Computed values

With r2SCAN meta-GGA, we obtain for trigonal Al2ZrSrBa2O9 (#164) a density of states N(E) averaged over approximately E_F ± 0.4 eV of 0.668 states/eV per atom, a largest normal-mode wavenumber at the simulation cell's Brillouin-zone center of 731.3 1/cm and a mixing enthalpy with respect to P-3m1 Sr3ZrAl2O9 and P-3m1 Ba3ZrAl2O9 of 2.469 meV/atom.